Computed values

When α-In2Se3-structured In2S3 bilayer, back to back with the fourfold sides outermost, AbBcA BaCcB → AbBcA CbAaC sliding (strain: +2% biaxial, stacking order: bottom → top, anions: uppercase) is calculated with r2SCAN+rVV10 (remark: not checked against measurements), the lattice constant set equal to that of the correspondingly strained monolayer is 3.945 Å, the magnitude of the vacuum-level difference across a freestanding α-In2Se3-type In2S3 layer on this lattice is 1.599 V, the change in the vacuum-to-vacuum electric potential difference, top minus bottom is 24.6 mV, the magnitude of ΔP_2D/2 on switching (out-of-plane dipole per unit area) is 0.109 pC/m, the Eb is 16.28 meV/Å² and the ideal interlayer shear strength is 409 MPa.

We ran rev-vdW-DF2 on a 6-layer stack of WSe2 in AbA BcB CaC AbA CaC AbA stacking (sites lettered from the bottom, anions in capitals) (remark: not checked against measurements) and found that its in-plane lattice parameter a constrained to the monolayer value is 3.299 Å, its potential step (top vacuum minus bottom vacuum) is -160.1 mV and its out-of-plane dipole moment per unit area P_2D (positive upward) is -1.418 pC/m.

We ran optB86b-vdW on a bilayer of GaSe-type In2SSe (Se-In-In-S from the bottom) on GaSe-type In2SSe (S-In-In-Se from the bottom) sliding from AbbA BaaB to AbbA CbbC stacking (stacking listed bottom to top, anions in uppercase) (remark: not checked against measurements) and found that its in-plane lattice parameter a constrained to the monolayer value is 3.945 Å.